Within rev-vdW-DF2, Ta((CH3)3CNH2)N adsorbed on N-terminated ε-TaN(10-11) is found to have a shortest Ta–N bond length between adsorbate and surface of 2.18 Å, a d_min(Ta_ads-Ta_surf) of 2.67 Å, a shortest N–Ta bond length between adsorbate and surface of 2.06 Å, a C-C bond length of the adsorbed species of 1.53 Å, a length of the longest Ta-N bond within the adsorbed species of 2.28 Å and a d(C–N) in the adsorbate of 1.50 Å.